[RPBE on rescaled rev-vdW-DF2 geometries] subsurface interstitial P under the Ni-terminated δ-Ni2Si(100) surface, axes b < a < c, 1.9 P atoms/nm², most stable site up to 2.15 Å deep (remark: the same calculation in rev-vdW-DF2 missed its lab check on pure metals; a host atom moved far off its site): relative energy (on-surface phosphorus taken as zero) = 1.06 eV